Computed values

Crystal & Space group & Case & Method & Remark & Result \\
\hline
free-standing (100) slab of antipolar orthorhombic (Pbca) ZrO2 with 6 cation layers & - & indexed on a 10.1 × 5.3 × 5.1 Å cell, with 2 × (O replaced by NH) on each face per 27 Å² cell & LDA on r²SCAN+rVV10 geometries & not checked against measurements; the bare film is only metastable & reaction energy relative to the bare film per O replaced by NH, with NH3 consumed and H2O released (negative if favorable) 0.776 eV \\
entrance-channel complex of the gas-phase MoCl5 + In(CH3)3 → Mo(CH3)Cl4 + In(CH3)2Cl exchange reaction & - & doublet & ωB97X-D3(BJ) & - & S_rel (298 K, 1 bar, separated reactants as zero) -174.0 J/(mol K); net Hirshfeld charge on the first reactant moiety 0.22 e; net spin population (α − β) on the first reactant moiety 0.99 \\
Ni3Si & Pm-3m & vacancy-assisted Sn migration, starting from Sn on Ni's site and a vacancy of Ni, whose lowest pair has Sn moved to Si's site & optB86b-vdW on r²SCAN geometries & not checked against measurements; an upper bound; activation energies built on it missed their lab check & Em (3D) 1.24 eV; highest saddle-point energy for solute jumps, relative to the most stable solute–vacancy pair 0.57 eV \\
gaseous ScCl2(NiPr2)⁺ & - & doublet, cation of: dichloro(diisopropylamido)scandium & ωB97X-D3(BJ) & - & zero-point energy 5.349 eV \\